CuAl (space group C2/m), stoichiometric crystal, cell with β = 125° / PBEsol + transition-state theory with r2SCAN vibrations (remark: the same calculation in r2SCAN missed its lab check on diffusion in compounds; leaves out a mechanism that could be faster; a lower path may exist) / activation energy for net-transport (not tracer) diffusion of Cu along the b axis at 300 °C: 1.73 eV / log₁₀(Db / cm² s⁻¹) for net Cu transport at 100 °C (non-tracer): -24.7 / log₁₀(Db / cm² s⁻¹) for net Cu transport at 300 °C (non-tracer): -16.6 / log₁₀(Db / cm² s⁻¹) for net Cu transport at 400 °C (non-tracer): -14.4